Calculated properties

SrNbF6 (Fm-3m)
functional: DFT-LDA
lowest zone-centre optic mode frequency (negative when imaginary): -25.83 cm-1

SnGeS2Se2, free-standing 2D crystal
functional: r2SCAN meta-GGA
lowest zone-centre optic mode frequency (negative when imaginary): 81.43 cm-1